DFT results

ZnInGaO4 (space group R3m), As on O's site, ordered model, (1 Ga + 3 Zn)-coordinated O site, neutral, 1 unpaired electron, 1e20 defects/cm³, averaged over directions by PBEsol (partly with r2SCAN force constants) + T-matrix and Boltzmann transport (remark: the same calculation in r2SCAN missed its lab check; leaves out scattering by the defect's spin or reorientation; the real, disordered material conducts heat much less well) → phonon thermal conductivity at 300 K with the defect's mass mismatch but unchanged force constants 21.2 W/mK, κ_lat at 300 K with the defect modeled as a pure force-constant perturbation 13.9 W/mK